Calculations on the (110) surface of LaZnAl in C2/m (3.9 Å film) with HSE06 yield an electronic density of states near the Fermi level (within about 0.2 eV) of 0.892 states/eV per atom. Calculations on a neutral lanthanum vacancy in La6TaO12 in #148 (38-atom cell, μ_i = μ_i(pure element)) with HSE06 (remark: doubtful: it includes the strain energy of another functional's geometry) yield a defect formation energy of 16.11 eV. With HISS, we obtain for the (10-10) surface of InBiO2 in P63/mmc (5.8 Å film) (remark: doubtful) an electronic density of states near the Fermi level (within about 0.2 eV) of 0.159 states/eV per atom. With HSE06, we obtain for a silver-on-zinc substitution in RuRhZnSn in #216 (1 of 8 replaced) an energy of substitution of 1.68 eV. Calculations on a nitrogen-on-oxygen substitution (next to 2 In and 1 Sc) in K2ScInO4 in #10 (1 of 16 replaced) with PBEsol yield a total magnetic moment per cell of 1 μ_B and a largest on-site spin moment of 0.644 μ_B. Calculations on a neutral chlorine vacancy in CsLiTeCl6 in #149 (27-atom cell, μ_i = μ_i(pure element)) with r2SCAN yield a defect formation energy of 1.89 eV. With RS-DDH, we obtain for a neutral nickel vacancy (site 1 of 2) in Fr2Ni3S4 in #69 (supercell size: 36 atoms) a theoretical largest eigenvalue gap in the neighborhood of the Fermi level of 1.069 eV, a total magnetic moment per cell of 2 μ_B and a largest on-site spin moment of 0.226 μ_B. With HSE06, we obtain for the (010) surface of Sc3FeC4 in Immm (10.8 Å film) a theoretical electronic band gap of 0.00 eV. Measurements on bulk Sc3FeC4 (Immm) find a band gap of 0 eV (a metal, no gap). With r2SCAN, we obtain for a cobalt-on-nickel substitution in YbNi2Si2 in #139 (1 of 10 replaced) a unit cell dimension a of 3.904 angstrom, a unit-cell edge length c of 9.588 angstrom, an average bond length at the dopant site (4 nearest neighbors) of 2.266 angstrom and a volume change per atom of -0.280 %. With r2SCAN, we obtain for Ru6Co8CuAg in #1 a net spin moment of 0.97 μB per atom. Calculations on Ta2VSi2 in #127 with BEEF-vdW yield an electronic density of states near the Fermi level (within about 0.4 eV) of 0.641 states/eV per atom. Calculations on the (010) surface of Hf5C4N in Immm (6.9 Å film) with optB88-vdW yield a theoretical electronic band gap of 0.00 eV.